Ge₂Sn in P3̄m1 by GFN1-xTB (tight binding) -> atomic volume 27.1 Å³ per atom